Simulation summary

compound; space group; system; functional; work function [eV]
Pd5 Pt1 Si1; P4/mmm, No. 123; (1 1 1) facet; r2SCAN; 5.0
Cu1 Ni1 Se2; P-1, No. 2; (1 0 1) facet, spin-restricted; RPBE; 5.2
As2 Ba1 Rh1; Cmcm, No. 63; (0 6 1) facet; r²SCAN+rVV10; 3.4
Nd1 Ni2 Sb2; I4/mmm, No. 139; (1 0 3) facet, spin-restricted; r2SCAN; 4.0
Si1 Te1 Zr1; P4/nmm, No. 129; (0 0 1) facet; rev-vdW-DF2; 5.0
CrB-type LaGa; -; (0 1 0) facet; r2SCAN; 2.5
In4 La9; I4/m, No. 87; (3 1 0) facet; r2SCAN; 2.7
Cu1 Li2 Sn1; Fm-3m, No. 225; (2 2 1) facet; r2SCAN; 3.4
C1 S1 V3; Cmcm, No. 63; (1 3 0) facet; r2SCAN; 4.2
Al1 Pt6 Ta1; P4/mmm, No. 123; (1 1 1) facet; r2SCAN; 5.1
Fe3 Ga1 Ge2; P6/mmm, No. 191; (11-21) facet; r2SCAN; 4.5
Ag4 Cu3; I4/mmm, No. 139; (1 0 7) facet; r2SCAN; 4.5
Dy3 Nd1; P6_3/mmc, No. 194; (10-10) facet; r²SCAN+rVV10; 3.3
Ge1 Sc1 Se1; P4/nmm, No. 129; (0 0 1) facet; r2SCAN; 5.7
Cu3 Ir1 La2; R-3m, No. 166; (10-17) facet; r2SCAN; 2.8
Ba3Al2Sn2; Immm; (001) surface; r2SCAN; 1.8
Co2 Ga1 Nd2; Immm, No. 71; (0 1 1) facet; r2SCAN; 2.7
Hg1 Pd1; P2_13, No. 198; (1 1 0) facet; r2SCAN; 4.5
Co1 N2 Ti4; C2/m, No. 12; (1 0 2) facet; r²SCAN+rVV10; 3.6
Sc1 Se4 Te1; C2/m, No. 12; (1 1 0) facet; r²SCAN+rVV10; 4.9
Cu2 Zn1 Zr1; Fm-3m, No. 225; (3 1 1) facet; r2SCAN; 4.1
O4 Ru1 Ti1; Cmmm, No. 65; (0 1 0) facet; r2SCAN; 5.7
Al1 Ge1 Mo1; P3_212, No. 153; (0001) facet; r2SCAN; 4.1
B2 Cr3; P4/mbm, No. 127; (2 1 1) facet; r2SCAN; 4.5